Simulation summary

Nb-Mn compound Nb8Mn (space group C2/m, monoclinic) by DFT (r2SCAN) => formation energy from the elements 0.0 eV atom⁻¹
Cu3SiO4 (space group I-42m, tetragonal) by DFT (r2SCAN) (remark: the magnetic order is undecided) => net spin moment 0.1 μB/atom